rock salt AlN with Mg on 4.17% of the cation sites and O on 4.17% of the anion sites, stress-free, one quasi-random Al46Mg2N46O2 cell
functional: DFT-r2SCAN
remark: the same calculation in r2SCAN+rVV10 missed its lab check
relative energy with respect to the wurtzite phase: 315.9 meV per formula unit

rock salt AlN with Mg on 8.33% of the cation sites and Si on 8.33% of the cation sites, stress-free, one quasi-random Al40Mg4Si4N48 cell
functional: DFT-PBEsol
remark: the same calculation in r2SCAN+rVV10 missed its lab check
relative energy with respect to the wurtzite phase: 199.1 meV per formula unit

Er-doped rocksalt GaN with 4.17% of the cation sites substituted, fully relaxed Ga₄₆Er₂N₄₈ supercell, one special quasi-random structure
functional: HSE06 on r²SCAN+rVV10 geometries
remark: the same calculation in r2SCAN+rVV10 missed its lab check
relative energy with respect to the wurtzite phase: 886.5 meV per formula unit

layered hexagonal (held flat) GaN with Y on 4.17% of the cation sites, stress-free, one quasi-random Ga46Y2N48 cell
functional: HSE06 on r²SCAN+rVV10 geometries
remark: not checked against measurements
relative energy with respect to the wurtzite phase: 455.3 meV per formula unit

Sc-doped rocksalt AlN with 16.7% of the cation sites substituted, fully relaxed Al₄₀Sc₈N₄₈ supercell, one special quasi-random structure
functional: DFT-r2SCAN
remark: the same calculation in r2SCAN+rVV10 missed its lab check
relative energy with respect to the wurtzite phase: 250.1 meV per formula unit

zb-AlN:Mg,Ta with Mg on 33.3% and Ta on 16.7% of cation sites, fully relaxed Al₂₄Mg₁₆Ta₈N₄₈ supercell, one special quasi-random structure
functional: DFT-r2SCAN
remark: not checked against measurements
relative energy with respect to the wurtzite phase: 90.4 meV per formula unit

In-doped zinc-blende Al₀.₆₇Sc₀.₃₃N (4.17% of cations replaced), fully relaxed Al₃₀Sc₁₆In₂N₄₈ supercell, one special quasi-random structure
functional: r²SCAN+rVV10
remark: not checked against measurements
relative energy with respect to the wurtzite phase: 100.2 meV per formula unit

AlN, layered hexagonal, buckling suppressed by constraint, Hf dopant on 12.5% and compensating V_cation on 4.17% of cation sites, fully relaxed Al₄₀Hf₆N₄₈ supercell, one special quasi-random structure
functional: r²SCAN+rVV10
remark: not checked against measurements
relative energy with respect to the wurtzite phase: 136.2 meV per formula unit